Computed values

DD-r2SCAN run on AlN, vacant aluminum site, charge-state-specific ground-state geometry (remark: not checked against measurements) finished: ε(−1/−2) − E_v = 2.95 eV, dε(-1/-2)/dP, referenced to the VBM = 10 meV/GPa, d(E_C − E_T)/dp, -1/-2 level = 34 meV/GPa
rev-vdW-DF2 run on substitutional Ti on the Mo site with an adjacent H adatom in freestanding single-layer 2H-MoSe2 (remark: depends on the cell's size; the same atoms are lower as another defect; such values missed their lab check) finished: ε(+1/0) − E_v = -0.20 eV, E_c − ε(+1/0) = 1.69 eV, vacuum-referenced (+1/0) charge transition level = -5.73 eV